Relaxed structures from a DFT study of atomic Al adsorbed on Al-terminated Al3Ta(110) precovered with 9.3 C per nm²

They can include metastable forms and reference structures, such as a clean host or a free molecule. Learned potentials proposed many of the starting structures, and made any amorphous part.

A slab (Al66C13Ta18), relaxed in rev-vdW-DF2 with the first 48 atoms held:
97
Lattice="10.8783 0 0 -2.7196 12.8247 0 0 0 22.5" pbc="T T F"
Al 1.36 2.138 6
Al 4.079 2.138 6
Al 6.799 2.138 6
Al 9.518 2.138 6
Al -1.36 6.412 6
Al 1.36 6.412 6
Al 4.079 6.412 6
Al 6.799 6.412 6
Al -1.36 10.687 6
Al 1.36 10.687 6
Al 4.079 10.687 6
Al 6.799 10.687 6
Al 0 0 7.36
Ta 2.72 0 7.36
Al 5.439 0 7.36
Ta 8.159 0 7.36
Ta 0 4.275 7.36
Al 2.72 4.275 7.36
Ta 5.439 4.275 7.36
Al 8.159 4.275 7.36
Al 0 8.55 7.36
Ta 2.72 8.55 7.36
Al 5.439 8.55 7.36
Ta 8.159 8.55 7.36
Al 1.36 2.138 8.72
Al 4.079 2.138 8.72
Al 6.799 2.138 8.72
Al 9.518 2.138 8.72
Al -1.36 6.412 8.72
Al 1.36 6.412 8.72
Al 4.079 6.412 8.72
Al 6.799 6.412 8.72
Al -1.36 10.687 8.72
Al 1.36 10.687 8.72
Al 4.079 10.687 8.72
Al 6.799 10.687 8.72
Ta 0 0 10.079
Al 2.72 0 10.079
Ta 5.439 0 10.079
Al 8.159 0 10.079
Al 0 4.275 10.079
Ta 2.72 4.275 10.079
Al 5.439 4.275 10.079
Ta 8.159 4.275 10.079
Ta 0 8.55 10.079
Al 2.72 8.55 10.079
Ta 5.439 8.55 10.079
Al 8.159 8.55 10.079
Al 1.215 2.106 11.21
Al 4.022 2.188 11.247
Al 9.426 2.065 11.31
Al 6.689 2.194 11.28
Al 6.875 6.4 11.346
Al 4.203 6.395 11.395
Al 4.195 10.727 11.408
Al -1.25 6.335 11.515
Al -1.3 10.672 11.503
Al 6.908 10.662 11.455
Al 1.441 6.323 11.595
Al 1.412 10.753 11.599
Ta 2.51 0.409 12.712
Ta -0.071 3.945 12.657
Ta 8.314 8.396 12.743
Ta 5.343 4.184 12.832
Ta 7.795 0.292 12.904
Al 8.086 3.753 12.921
Al 10.775 0.166 12.991
Al 2.564 3.571 12.98
Al 0.274 8.59 13.081
Ta 3.107 8.581 13.053
Al 5.151 0.965 13.276
C 1.139 2.102 13.332
C 6.692 2.273 13.385
C 4.923 10.932 13.51
C 1.783 7.088 13.587
Al 5.865 9.204 13.621
C 1.592 10.147 13.703
Al 6.199 6.676 13.828
C -1.254 7.235 13.808
Al 3.113 11.399 13.969
Al 0.325 6.016 14.169
C 4.571 7.782 14.235
C 9.279 0.709 14.255
C 3.834 4.234 14.339
C 6.983 4.905 14.302
Al 3.442 6.167 14.337
C -1.379 12.07 14.266
Al 8.444 10.432 14.363
C -0.732 4.276 14.634
C 3.738 0.679 14.68
Al 8.716 5.659 14.656
Al 0.483 11.514 14.651
Al -0.454 2.288 14.861
Al 6.154 11.706 15.051
Al 6.642 3.171 15.223
Al 1.761 1 15.258
Al 4.143 2.542 15.429

A slab (Al66C13Ta18), relaxed in rev-vdW-DF2 with the first 48 atoms held:
97
Lattice="10.8783 0 0 -2.7196 12.8247 0 0 0 22.5" pbc="T T F"
Al 1.36 2.138 6
Al 4.079 2.138 6
Al 6.799 2.138 6
Al 9.518 2.138 6
Al -1.36 6.412 6
Al 1.36 6.412 6
Al 4.079 6.412 6
Al 6.799 6.412 6
Al -1.36 10.687 6
Al 1.36 10.687 6
Al 4.079 10.687 6
Al 6.799 10.687 6
Al 0 0 7.36
Ta 2.72 0 7.36
Al 5.439 0 7.36
Ta 8.159 0 7.36
Ta 0 4.275 7.36
Al 2.72 4.275 7.36
Ta 5.439 4.275 7.36
Al 8.159 4.275 7.36
Al 0 8.55 7.36
Ta 2.72 8.55 7.36
Al 5.439 8.55 7.36
Ta 8.159 8.55 7.36
Al 1.36 2.138 8.72
Al 4.079 2.138 8.72
Al 6.799 2.138 8.72
Al 9.518 2.138 8.72
Al -1.36 6.412 8.72
Al 1.36 6.412 8.72
Al 4.079 6.412 8.72
Al 6.799 6.412 8.72
Al -1.36 10.687 8.72
Al 1.36 10.687 8.72
Al 4.079 10.687 8.72
Al 6.799 10.687 8.72
Ta 0 0 10.079
Al 2.72 0 10.079
Ta 5.439 0 10.079
Al 8.159 0 10.079
Al 0 4.275 10.079
Ta 2.72 4.275 10.079
Al 5.439 4.275 10.079
Ta 8.159 4.275 10.079
Ta 0 8.55 10.079
Al 2.72 8.55 10.079
Ta 5.439 8.55 10.079
Al 8.159 8.55 10.079
Al 1.401 10.663 11.225
Al 9.342 2.155 11.34
Al 4.059 6.508 11.333
Al -1.448 10.581 11.289
Al 4.088 10.683 11.321
Al 1.276 2.251 11.41
Al 6.778 6.498 11.42
Al 6.853 10.751 11.412
Al -1.324 6.449 11.457
Al 3.995 1.968 11.559
Al 1.443 6.441 11.593
Al 6.671 2.022 11.662
Al -0.035 8.83 12.745
Al 0.006 0.45 12.785
Ta 5.368 4.47 12.761
Ta 8.166 8.578 12.809
Ta 2.714 8.897 12.79
Ta -0.006 12.35 12.774
Ta 5.347 12.642 12.757
Al 7.968 4.075 13.049
Ta -0.04 4.489 13.006
Al 2.657 3.891 13.234
Al 5.529 9.313 13.3
C 1.191 10.671 13.271
Al 2.671 12.356 13.325
C 6.886 5.848 13.366
C 4.149 10.807 13.414
C 3.783 1.067 13.471
C 0.78 2.473 13.474
C -1.114 7.165 13.486
C 6.396 2.922 13.642
C 1.594 5.519 13.765
Al 3.445 6.391 13.852
C 7.401 9.95 14.139
C -1.618 12.372 14.269
Al 0.659 7.098 14.449
C 4.378 8.075 14.442
C 9.363 4.233 14.46
Al -1.384 10.385 14.482
Al 4.616 2.42 14.624
Al 9.932 2.38 14.632
Al 8.542 6.064 14.618
C 8.898 0.695 14.671
Al 2.025 1.365 14.661
Al 7.013 1.359 14.729
Al 7.286 11.877 14.726
Al 6.062 7.035 14.771
Al 1.129 9.761 15.163
Al 3.721 9.83 15.245

A slab (Al66C13Ta18), relaxed in rev-vdW-DF2 with the first 48 atoms held:
97
Lattice="10.8783 0 0 -2.7196 12.8247 0 0 0 22.5" pbc="T T F"
Al 1.36 2.138 6
Al 4.079 2.138 6
Al 6.799 2.138 6
Al 9.518 2.138 6
Al -1.36 6.412 6
Al 1.36 6.412 6
Al 4.079 6.412 6
Al 6.799 6.412 6
Al -1.36 10.687 6
Al 1.36 10.687 6
Al 4.079 10.687 6
Al 6.799 10.687 6
Al 0 0 7.36
Ta 2.72 0 7.36
Al 5.439 0 7.36
Ta 8.159 0 7.36
Ta 0 4.275 7.36
Al 2.72 4.275 7.36
Ta 5.439 4.275 7.36
Al 8.159 4.275 7.36
Al 0 8.55 7.36
Ta 2.72 8.55 7.36
Al 5.439 8.55 7.36
Ta 8.159 8.55 7.36
Al 1.36 2.138 8.72
Al 4.079 2.138 8.72
Al 6.799 2.138 8.72
Al 9.518 2.138 8.72
Al -1.36 6.412 8.72
Al 1.36 6.412 8.72
Al 4.079 6.412 8.72
Al 6.799 6.412 8.72
Al -1.36 10.687 8.72
Al 1.36 10.687 8.72
Al 4.079 10.687 8.72
Al 6.799 10.687 8.72
Ta 0 0 10.079
Al 2.72 0 10.079
Ta 5.439 0 10.079
Al 8.159 0 10.079
Al 0 4.275 10.079
Ta 2.72 4.275 10.079
Al 5.439 4.275 10.079
Ta 8.159 4.275 10.079
Ta 0 8.55 10.079
Al 2.72 8.55 10.079
Ta 5.439 8.55 10.079
Al 8.159 8.55 10.079
Al 1.225 2.174 11.231
Al 4.105 2.187 11.22
Al 6.779 2.116 11.348
Al 9.474 2.066 11.318
Al 6.837 6.386 11.338
Al 6.846 10.648 11.45
Al 4.1 10.65 11.364
Al -1.331 6.385 11.473
Al 1.407 10.727 11.544
Al 1.449 6.393 11.587
Al 4.183 6.411 11.575
Al -1.396 10.706 11.653
Ta 2.569 0.447 12.7
Al 8.167 3.991 12.749
Ta 8.149 8.369 12.722
Ta 2.805 8.521 12.746
Ta 0.028 4.144 12.788
Al 10.833 0.127 12.897
Al 2.682 3.729 12.866
Ta 5.448 4.042 12.9
Al 5.252 0.552 13.035
Al 0.023 8.701 13.014
Ta 7.945 0.105 13.054
C 1.292 2.199 13.3
Al 5.504 9.183 13.436
C 6.674 2.054 13.457
C 1.558 5.338 13.522
C -1.215 7.084 13.549
C -1.221 11.784 13.569
C 4.23 7.366 13.749
C 1.506 10.043 13.682
Al 6.166 6.681 13.82
Al 3.249 10.998 13.954
C 6.977 4.919 14.239
C 5.121 10.988 14.237
C 9.529 0.604 14.304
C 9.504 3.714 14.401
Al 3.303 5.73 14.447
C 3.95 3.768 14.473
Al -2.151 10.313 14.48
C 3.856 0.635 14.588
Al 0.503 11.512 14.636
Al 8.804 5.632 14.678
Al 0.438 6.531 14.663
Al -0.189 2.146 14.822
Al 2.485 2.158 15.041
Al 5.175 2.197 15.124
Al 7.584 3.082 15.072
Al 6.609 11.694 15.252

A slab (Al67C13Ta18), relaxed in rev-vdW-DF2 with the first 48 atoms held:
98
Lattice="10.8783 0 0 -2.7196 12.8247 0 0 0 22.5" pbc="T T F"
Al 1.36 2.138 6
Al 4.079 2.138 6
Al 6.799 2.138 6
Al 9.518 2.138 6
Al -1.36 6.412 6
Al 1.36 6.412 6
Al 4.079 6.412 6
Al 6.799 6.412 6
Al -1.36 10.687 6
Al 1.36 10.687 6
Al 4.079 10.687 6
Al 6.799 10.687 6
Al 0 0 7.36
Ta 2.72 0 7.36
Al 5.439 0 7.36
Ta 8.159 0 7.36
Ta 0 4.275 7.36
Al 2.72 4.275 7.36
Ta 5.439 4.275 7.36
Al 8.159 4.275 7.36
Al 0 8.55 7.36
Ta 2.72 8.55 7.36
Al 5.439 8.55 7.36
Ta 8.159 8.55 7.36
Al 1.36 2.138 8.72
Al 4.079 2.138 8.72
Al 6.799 2.138 8.72
Al 9.518 2.138 8.72
Al -1.36 6.412 8.72
Al 1.36 6.412 8.72
Al 4.079 6.412 8.72
Al 6.799 6.412 8.72
Al -1.36 10.687 8.72
Al 1.36 10.687 8.72
Al 4.079 10.687 8.72
Al 6.799 10.687 8.72
Ta 0 0 10.079
Al 2.72 0 10.079
Ta 5.439 0 10.079
Al 8.159 0 10.079
Al 0 4.275 10.079
Ta 2.72 4.275 10.079
Al 5.439 4.275 10.079
Ta 8.159 4.275 10.079
Ta 0 8.55 10.079
Al 2.72 8.55 10.079
Ta 5.439 8.55 10.079
Al 8.159 8.55 10.079
Al 9.479 2.091 11.315
Al 6.611 2.158 11.269
Al 6.807 6.39 11.344
Al 3.917 2.114 11.397
Al 9.476 6.399 11.42
Al -1.281 10.643 11.374
Al 1.381 10.62 11.364
Al 6.91 10.684 11.371
Al 4.087 10.756 11.436
Al 1.403 6.366 11.462
Al 4.131 6.479 11.571
Al 1.282 2.026 11.652
Ta 0.13 12.635 12.649
Ta 8.087 8.523 12.726
Al 7.978 3.796 12.792
Ta -0.276 4.246 12.849
Al -0.114 8.591 12.823
Ta 7.783 0.398 12.903
Ta 2.604 8.417 12.861
Ta 5.281 4.184 12.977
Al 2.396 4.181 13.18
Al 5.397 9.328 13.19
Al 8.178 12.428 13.192
C 6.67 2.213 13.379
C -1.169 6.906 13.453
C 4.556 11.191 13.507
C 4.401 7.645 13.603
C 7.49 10.328 13.637
Al 2.539 11.213 13.638
Al 4.913 1.245 13.723
C 0.996 2.772 13.701
Al 6.182 6.913 13.857
C 6.815 5.091 14.029
Al 0.685 6.474 14.118
C 9.389 0.443 14.197
Al -1.366 10.381 14.368
C -1.003 12.335 14.437
C 3.841 4.561 14.47
Al 8.62 5.707 14.487
Al 10.149 2.166 14.581
C 9.161 3.813 14.572
Al 2.052 1.5 14.719
Al 6.164 11.438 14.742
Al 3.459 6.498 14.916
C 1.887 7.599 15.117
Al 7.158 3.358 15.182
Al 1.114 9.376 15.166
Al 0.81 12.217 15.443
C 3.854 1.38 15.464
Al 4.573 3.175 15.766

A slab (Al67C13Ta18), relaxed in rev-vdW-DF2 with the first 48 atoms held:
98
Lattice="10.8783 0 0 -2.7196 12.8247 0 0 0 22.5" pbc="T T F"
Al 1.36 2.138 6
Al 4.079 2.138 6
Al 6.799 2.138 6
Al 9.518 2.138 6
Al -1.36 6.412 6
Al 1.36 6.412 6
Al 4.079 6.412 6
Al 6.799 6.412 6
Al -1.36 10.687 6
Al 1.36 10.687 6
Al 4.079 10.687 6
Al 6.799 10.687 6
Al 0 0 7.36
Ta 2.72 0 7.36
Al 5.439 0 7.36
Ta 8.159 0 7.36
Ta 0 4.275 7.36
Al 2.72 4.275 7.36
Ta 5.439 4.275 7.36
Al 8.159 4.275 7.36
Al 0 8.55 7.36
Ta 2.72 8.55 7.36
Al 5.439 8.55 7.36
Ta 8.159 8.55 7.36
Al 1.36 2.138 8.72
Al 4.079 2.138 8.72
Al 6.799 2.138 8.72
Al 9.518 2.138 8.72
Al -1.36 6.412 8.72
Al 1.36 6.412 8.72
Al 4.079 6.412 8.72
Al 6.799 6.412 8.72
Al -1.36 10.687 8.72
Al 1.36 10.687 8.72
Al 4.079 10.687 8.72
Al 6.799 10.687 8.72
Ta 0 0 10.079
Al 2.72 0 10.079
Ta 5.439 0 10.079
Al 8.159 0 10.079
Al 0 4.275 10.079
Ta 2.72 4.275 10.079
Al 5.439 4.275 10.079
Ta 8.159 4.275 10.079
Ta 0 8.55 10.079
Al 2.72 8.55 10.079
Ta 5.439 8.55 10.079
Al 8.159 8.55 10.079
Al 1.252 2.112 11.211
Al 9.473 2.061 11.31
Al 4.093 2.179 11.251
Al 6.738 2.178 11.271
Al 4.114 10.759 11.34
Al 4.25 6.355 11.435
Al 6.926 6.402 11.354
Al 1.458 6.322 11.546
Al -1.333 10.71 11.503
Al -1.216 6.295 11.564
Al 6.781 10.634 11.636
Al 1.43 10.816 11.653
Ta 2.573 0.438 12.733
Ta -0.035 3.928 12.689
Al 2.7 3.755 12.757
Al 8.123 3.796 12.812
Ta 5.46 4.176 12.839
Ta 8.448 8.389 12.781
Ta 7.902 0.253 12.882
Al 0.474 8.593 13.009
Ta 3.358 8.648 13.093
C 5.146 10.816 13.135
Al -0.005 0.38 13.184
Al 5.288 0.76 13.21
C 1.319 2.157 13.311
C 6.798 2.167 13.322
C 2.001 7.125 13.474
C 1.849 10.186 13.686
Al 6.343 6.71 13.85
C -1.105 7.241 13.798
Al 6.073 9.287 14.062
Al 0.552 6.1 14.188
C 7.111 4.934 14.306
Al 3.643 6.156 14.276
Al 8.516 10.502 14.328
C 9.339 0.551 14.392
C 4.737 7.834 14.363
Al 3.534 11.268 14.359
C -1.233 12.077 14.384
C 3.537 4.183 14.537
Al 9.005 5.485 14.55
C 3.89 0.688 14.616
Al 0.707 11.528 14.609
Al 9.545 2.513 14.826
C -0.163 4.399 14.964
Al 1.593 3.473 15.102
Al 6.981 3.114 15.219
Al 4.475 2.535 15.295
Al 5.938 11.718 15.283
Al 2.004 0.933 15.362

A slab (Al67C13Ta18), relaxed in rev-vdW-DF2 with the first 48 atoms held:
98
Lattice="10.8783 0 0 -2.7196 12.8247 0 0 0 22.5" pbc="T T F"
Al 1.36 2.138 6
Al 4.079 2.138 6
Al 6.799 2.138 6
Al 9.518 2.138 6
Al -1.36 6.412 6
Al 1.36 6.412 6
Al 4.079 6.412 6
Al 6.799 6.412 6
Al -1.36 10.687 6
Al 1.36 10.687 6
Al 4.079 10.687 6
Al 6.799 10.687 6
Al 0 0 7.36
Ta 2.72 0 7.36
Al 5.439 0 7.36
Ta 8.159 0 7.36
Ta 0 4.275 7.36
Al 2.72 4.275 7.36
Ta 5.439 4.275 7.36
Al 8.159 4.275 7.36
Al 0 8.55 7.36
Ta 2.72 8.55 7.36
Al 5.439 8.55 7.36
Ta 8.159 8.55 7.36
Al 1.36 2.138 8.72
Al 4.079 2.138 8.72
Al 6.799 2.138 8.72
Al 9.518 2.138 8.72
Al -1.36 6.412 8.72
Al 1.36 6.412 8.72
Al 4.079 6.412 8.72
Al 6.799 6.412 8.72
Al -1.36 10.687 8.72
Al 1.36 10.687 8.72
Al 4.079 10.687 8.72
Al 6.799 10.687 8.72
Ta 0 0 10.079
Al 2.72 0 10.079
Ta 5.439 0 10.079
Al 8.159 0 10.079
Al 0 4.275 10.079
Ta 2.72 4.275 10.079
Al 5.439 4.275 10.079
Ta 8.159 4.275 10.079
Ta 0 8.55 10.079
Al 2.72 8.55 10.079
Ta 5.439 8.55 10.079
Al 8.159 8.55 10.079
Al 1.275 2.126 11.254
Al 4.024 2.142 11.344
Al 9.411 2.052 11.296
Al 6.66 2.174 11.303
Al 6.813 6.388 11.321
Al 6.858 10.69 11.326
Al 4.053 10.715 11.437
Al 1.412 6.322 11.456
Al 9.522 6.337 11.524
Al -1.36 10.704 11.465
Al 1.341 10.715 11.473
Al 4.155 6.471 11.572
Ta -0.089 3.942 12.772
Ta 2.596 8.374 12.844
Ta 8.043 8.531 12.757
Al -0.153 8.632 12.823
Al 10.763 0.246 12.887
Ta 2.518 0.288 12.871
Ta 5.368 4.17 12.892
Ta 7.672 0.334 13.01
Al 8.093 3.697 12.954
Al 2.546 3.779 13.034
Al 5.414 9.171 13.155
C 1.164 2.14 13.332
C 6.634 2.271 13.434
C 4.742 11.032 13.427
C -1.303 7.068 13.54
Al 5.045 0.993 13.624
C 4.387 7.544 13.628
Al 6.164 6.7 13.782
Al 2.789 11.061 13.818
Al 0.55 6.383 14.006
C 7.366 9.739 14.242
C 9.342 0.441 14.273
C 3.843 4.447 14.349
C 6.944 4.976 14.252
Al -1.538 10.3 14.429
C 9.677 3.892 14.499
Al 8.75 5.63 14.55
Al 6.358 11.367 14.557
C -1.084 12.159 14.582
Al 3.374 6.345 14.81
Al 10.271 2.083 14.952
C 3.707 1.146 15.109
C 1.798 7.417 15.055
Al 1.082 9.219 15.132
Al 1.718 1.223 15.314
Al 6.826 3.28 15.296
Al 0.79 12.01 15.348
Al 4.292 2.955 15.548

A slab (Al66C13Ta18), relaxed in rev-vdW-DF2 with the first 48 atoms held:
97
Lattice="10.8783 0 0 -2.7196 12.8247 0 0 0 22.5" pbc="T T F"
Al 1.36 2.138 6
Al 4.079 2.138 6
Al 6.799 2.138 6
Al 9.518 2.138 6
Al -1.36 6.412 6
Al 1.36 6.412 6
Al 4.079 6.412 6
Al 6.799 6.412 6
Al -1.36 10.687 6
Al 1.36 10.687 6
Al 4.079 10.687 6
Al 6.799 10.687 6
Al 0 0 7.36
Ta 2.72 0 7.36
Al 5.439 0 7.36
Ta 8.159 0 7.36
Ta 0 4.275 7.36
Al 2.72 4.275 7.36
Ta 5.439 4.275 7.36
Al 8.159 4.275 7.36
Al 0 8.55 7.36
Ta 2.72 8.55 7.36
Al 5.439 8.55 7.36
Ta 8.159 8.55 7.36
Al 1.36 2.138 8.72
Al 4.079 2.138 8.72
Al 6.799 2.138 8.72
Al 9.518 2.138 8.72
Al -1.36 6.412 8.72
Al 1.36 6.412 8.72
Al 4.079 6.412 8.72
Al 6.799 6.412 8.72
Al -1.36 10.687 8.72
Al 1.36 10.687 8.72
Al 4.079 10.687 8.72
Al 6.799 10.687 8.72
Ta 0 0 10.079
Al 2.72 0 10.079
Ta 5.439 0 10.079
Al 8.159 0 10.079
Al 0 4.275 10.079
Ta 2.72 4.275 10.079
Al 5.439 4.275 10.079
Ta 8.159 4.275 10.079
Ta 0 8.55 10.079
Al 2.72 8.55 10.079
Ta 5.439 8.55 10.079
Al 8.159 8.55 10.079
Al 1.259 2.098 11.205
Al 9.45 2.069 11.303
Al 4.065 2.181 11.255
Al 6.724 2.185 11.282
Al 6.922 6.41 11.34
Al 4.091 10.749 11.342
Al 4.229 6.384 11.387
Al -1.218 6.336 11.455
Al -1.355 10.707 11.518
Al 1.463 6.311 11.589
Al 6.757 10.649 11.615
Al 1.407 10.815 11.655
Ta 2.575 0.396 12.685
Ta -0.047 3.902 12.727
Ta 8.389 8.378 12.826
Ta 7.903 0.26 12.878
Al 8.105 3.805 12.893
Ta 5.4 4.179 12.858
Al 2.607 3.599 12.977
Al 0.402 8.626 13.084
Ta 3.219 8.629 13.053
C 5.122 10.861 13.13
Al -0.045 0.419 13.156
Al 5.272 0.805 13.255
C 1.25 2.1 13.305
C 6.731 2.263 13.351
C 1.869 7.108 13.528
C 1.777 10.211 13.709
Al 6.203 6.719 13.781
C -1.134 7.419 13.969
Al 5.979 9.288 14.015
Al 0.382 6.069 14.161
C 3.88 4.256 14.322
C 6.988 4.934 14.282
C 4.627 7.835 14.313
Al 8.369 10.587 14.341
Al 3.476 11.273 14.347
C -1.304 12.113 14.314
C 9.282 0.549 14.386
Al 3.495 6.193 14.352
C 3.812 0.718 14.598
C -0.804 4.389 14.555
Al 8.681 5.829 14.568
Al 0.624 11.582 14.636
Al 9.55 2.409 15.134
Al 1.809 1.155 15.181
Al 6.874 3.133 15.262
Al 5.854 11.71 15.298
Al 4.32 2.544 15.369
